Calculated properties

* Fe4Ni4Rh5 in I4/m: r2SCAN orbital-resolved DOS at E$_F$ for Fe 3d (eV⁻¹ per Fe atom) 0.39, orbital-resolved DOS at E$_F$ for Ni 3d (eV⁻¹ per Ni atom) 0.65, orbital-resolved DOS at E$_F$ for Rh 4d (eV⁻¹ per Rh atom) 0.61
* Ca3 Ga3 Ge2 Ru1 in P$\bar{6}$2m: r2SCAN orbital-resolved DOS at E$_F$ for Ca 3d (eV⁻¹ per Ca atom) 0.38, orbital-resolved DOS at E$_F$ for Ru 4d (eV⁻¹ per Ru atom) 1.23, orbital-resolved DOS at E$_F$ for Ga 4s (eV⁻¹ per Ga atom) 0.072, orbital-resolved DOS at E$_F$ for Ga 4p (eV⁻¹ per Ga atom) 0.54, orbital-resolved DOS at E$_F$ for Ge 4s (eV⁻¹ per Ge atom) 0.025, orbital-resolved DOS at E$_F$ for Ge 4p (eV⁻¹ per Ge atom) 0.42
* Cu2 V1 in P6/mmm: r2SCAN orbital-resolved DOS at E$_F$ for V 3d (eV⁻¹ per V atom) 0.62, orbital-resolved DOS at E$_F$ for Cu 3d (eV⁻¹ per Cu atom) 0.065
* Pt1 Rh1 Sn4 in P4/mmm: r2SCAN orbital-resolved DOS at E$_F$ for Rh 4d (eV⁻¹ per Rh atom) 0.24, orbital-resolved DOS at E$_F$ for Pt 5d (eV⁻¹ per Pt atom) 0.13, orbital-resolved DOS at E$_F$ for Sn 5s (eV⁻¹ per Sn atom) 0.062, orbital-resolved DOS at E$_F$ for Sn 5p (eV⁻¹ per Sn atom) 0.22
* Au2 C1 N1 V6 in P4/mmm: r2SCAN orbital-resolved DOS at E$_F$ for V 3d (eV⁻¹ per V atom) 0.61, orbital-resolved DOS at E$_F$ for Au 5d (eV⁻¹ per Au atom) 0.087, orbital-resolved DOS at E$_F$ for C 2p (eV⁻¹ per C atom) 0.042, orbital-resolved DOS at E$_F$ for N 2p (eV⁻¹ per N atom) 0.066
* Ga4 Y1 in P2$_1$/m: r2SCAN orbital-resolved DOS at E$_F$ for Y 4d (eV⁻¹ per Y atom) 0.50, orbital-resolved DOS at E$_F$ for Ga 4s (eV⁻¹ per Ga atom) 0.021, orbital-resolved DOS at E$_F$ for Ga 4p (eV⁻¹ per Ga atom) 0.14
* Ba1 In1 Ru1 Zn2 in P4/mmm: r2SCAN orbital-resolved DOS at E$_F$ for Ba 5d (eV⁻¹ per Ba atom) 0.37, orbital-resolved DOS at E$_F$ for Ru 4d (eV⁻¹ per Ru atom) 0.48, orbital-resolved DOS at E$_F$ for Zn 3d (eV⁻¹ per Zn atom) 0.010, orbital-resolved DOS at E$_F$ for In 5s (eV⁻¹ per In atom) 0.016, orbital-resolved DOS at E$_F$ for In 5p (eV⁻¹ per In atom) 0.52
* Al3 Ga1 Mg1 in P2$_1$/m: r2SCAN orbital-resolved DOS at E$_F$ for Ga 4s (eV⁻¹ per Ga atom) 0.075, orbital-resolved DOS at E$_F$ for Ga 4p (eV⁻¹ per Ga atom) 0.33, orbital-resolved DOS at E$_F$ for Al 3p (eV⁻¹ per Al atom) 0.27
* Ca1 In2 Zn1 in Cmcm: r2SCAN orbital-resolved DOS at E$_F$ for Ca 3d (eV⁻¹ per Ca atom) 0.37, orbital-resolved DOS at E$_F$ for Zn 3d (eV⁻¹ per Zn atom) 0.009, orbital-resolved DOS at E$_F$ for In 5s (eV⁻¹ per In atom) 0.076, orbital-resolved DOS at E$_F$ for In 5p (eV⁻¹ per In atom) 0.30
* Co3 S2 Se2 in C2/m: r2SCAN orbital-resolved DOS at E$_F$ for Co 3d (eV⁻¹ per Co atom) 0.032, orbital-resolved DOS at E$_F$ for Se 4p (eV⁻¹ per Se atom) 0.015, orbital-resolved DOS at E$_F$ for S 3p (eV⁻¹ per S atom) 0.011
* Ag1 Al3 Sc4 in Pmmm: r2SCAN orbital-resolved DOS at E$_F$ for Sc 3d (eV⁻¹ per Sc atom) 0.96, orbital-resolved DOS at E$_F$ for Ag 4d (eV⁻¹ per Ag atom) 0.18, orbital-resolved DOS at E$_F$ for Al 3p (eV⁻¹ per Al atom) 0.24
* Ga6 Sn1 Zn1 in P4/mmm: r2SCAN orbital-resolved DOS at E$_F$ for Zn 3d (eV⁻¹ per Zn atom) 0.012, orbital-resolved DOS at E$_F$ for Ga 4s (eV⁻¹ per Ga atom) 0.14, orbital-resolved DOS at E$_F$ for Ga 4p (eV⁻¹ per Ga atom) 0.29, orbital-resolved DOS at E$_F$ for Sn 5s (eV⁻¹ per Sn atom) 0.095, orbital-resolved DOS at E$_F$ for Sn 5p (eV⁻¹ per Sn atom) 0.38
* Au in I4/mmm: r2SCAN orbital-resolved DOS at E$_F$ for Au 5d (eV⁻¹ per Au atom) 0.085
* Cu1 Ni1 Zn2 in P4/mmm: r2SCAN orbital-resolved DOS at E$_F$ for Ni 3d (eV⁻¹ per Ni atom) 0.69, orbital-resolved DOS at E$_F$ for Cu 3d (eV⁻¹ per Cu atom) 0.085, orbital-resolved DOS at E$_F$ for Zn 3d (eV⁻¹ per Zn atom) 0.009
* K2 S1 Sb2 Sc2 in I4/mmm: r²SCAN+rVV10 orbital-resolved DOS at E$_F$ for Sc 3d (eV⁻¹ per Sc atom) 0.14, orbital-resolved DOS at E$_F$ for Sb 5s (eV⁻¹ per Sb atom) 0.006, orbital-resolved DOS at E$_F$ for Sb 5p (eV⁻¹ per Sb atom) 0.41, orbital-resolved DOS at E$_F$ for S 3p (eV⁻¹ per S atom) 0.056
* Al1 Pt5 Y1 in P4/mmm: r2SCAN orbital-resolved DOS at E$_F$ for Y 4d (eV⁻¹ per Y atom) 0.33, orbital-resolved DOS at E$_F$ for Pt 5d (eV⁻¹ per Pt atom) 0.51, orbital-resolved DOS at E$_F$ for Al 3p (eV⁻¹ per Al atom) 0.21
* MgVRhIr in P4mm: r2SCAN orbital-resolved DOS at E$_F$ for V 3d (eV⁻¹ per V atom) 1.04, orbital-resolved DOS at E$_F$ for Rh 4d (eV⁻¹ per Rh atom) 0.50, orbital-resolved DOS at E$_F$ for Ir 5d (eV⁻¹ per Ir atom) 0.45
* HfPdAg in P4/nmm: r2SCAN orbital-resolved DOS at E$_F$ for Hf 5d (eV⁻¹ per Hf atom) 0.49, orbital-resolved DOS at E$_F$ for Pd 4d (eV⁻¹ per Pd atom) 0.086, orbital-resolved DOS at E$_F$ for Ag 4d (eV⁻¹ per Ag atom) 0.023
* Cr2Ir in Fd-3m: r2SCAN orbital-resolved DOS at E$_F$ for Cr 3d (eV⁻¹ per Cr atom) 0.66, orbital-resolved DOS at E$_F$ for Ir 5d (eV⁻¹ per Ir atom) 0.47
* Fe1 Ti2 Zr1 in P4/mmm: r2SCAN orbital-resolved DOS at E$_F$ for Zr 4d (eV⁻¹ per Zr atom) 1.26, orbital-resolved DOS at E$_F$ for Ti 3d (eV⁻¹ per Ti atom) 1.10, orbital-resolved DOS at E$_F$ for Fe 3d (eV⁻¹ per Fe atom) 0.48
* Ag2 Ba1 In6 in P4/mmm: r2SCAN orbital-resolved DOS at E$_F$ for Ba 5d (eV⁻¹ per Ba atom) 0.42, orbital-resolved DOS at E$_F$ for Ag 4d (eV⁻¹ per Ag atom) 0.041, orbital-resolved DOS at E$_F$ for In 5s (eV⁻¹ per In atom) 0.082, orbital-resolved DOS at E$_F$ for In 5p (eV⁻¹ per In atom) 0.29
* Cd1 F6 K2 Li1 in Fm$\bar{3}$m: r2SCAN orbital-resolved DOS at E$_F$ for Cd 4d (eV⁻¹ per Cd atom) 0.71, orbital-resolved DOS at E$_F$ for F 2p (eV⁻¹ per F atom) 0.54
* Ag4 Ca1 Sr2 Zn3 in P$\bar{4}$m2: r2SCAN orbital-resolved DOS at E$_F$ for Sr 4d (eV⁻¹ per Sr atom) 0.71, orbital-resolved DOS at E$_F$ for Ca 3d (eV⁻¹ per Ca atom) 0.65, orbital-resolved DOS at E$_F$ for Ag 4d (eV⁻¹ per Ag atom) 0.035, orbital-resolved DOS at E$_F$ for Zn 3d (eV⁻¹ per Zn atom) 0.005
* La3 Rh1 Sr1 in P6$_3$/mmc: r2SCAN orbital-resolved DOS at E$_F$ for Sr 4d (eV⁻¹ per Sr atom) 0.75, orbital-resolved DOS at E$_F$ for La 5d (eV⁻¹ per La atom) 1.16, orbital-resolved DOS at E$_F$ for La 4f (eV⁻¹ per La atom) 0.10, orbital-resolved DOS at E$_F$ for Rh 4d (eV⁻¹ per Rh atom) 0.23